According to PBEsol, a (010)-oriented surface of WPt3Ni (No. 15) (film thickness 13.7 Å) has a work function of 5.35 eV.
According to r²SCAN, TaW5Au2 (No. 115) has a formation energy of 0.30 eV per atom.
At the r²SCAN level, a (110)-oriented surface of tetragonal silver indium selenide (film thickness 8.6 Å) shows an electron affinity of 4.46 eV.
According to HSE06+D3, Mo2SSe2Te (No. 8) has a lattice constant a of 27.31 Å, a lattice constant b of 3.285 Å, a lattice constant c of 5.673 Å, a density of 6.772 g/cm³, a mean distance to the nearest neighbour of 2.475 Å and a β of the conventional cell of 100.9 °.